Computed values

* Cu3Au-type InNi3, Cd at the In position (Cd_{In}), substitution level 1/8: BLYP density of states N(E) averaged over approximately E_F ± 0.4 eV 1.117 states/eV per atom, degree of spin polarisation around E_F -31.21 %, cell spin magnetic moment 6.056 Bohr magnetons, largest atomic spin magnetic moment 0.269 Bohr magnetons
* Al5FeMn4 in P4/mmm: MACE-MPA-0 (machine-learned potential) c44 125.0 GPa, isotropic Poisson ratio (VRH) 0.272, longitudinal wave velocity of the polycrystalline aggregate 6.686 km s⁻¹, v_t (polycrystal) 3.744 km s⁻¹, Debye temperature (elastic) 527.4 K
* AgCuI4Mg in I-4: PBEsol+U (remark: doubtful: it includes the strain energy of another functional's geometry) formation energy referenced to the I-42m phases of MgCu2I4 and MgAg2I4 -0.911 meV/atom
* CuNi3S8 in R-3, Zn at the Ni position (Zn_{Ni}), substitution level 1/6: GGA-PBEsol energy of substitution 0.0 eV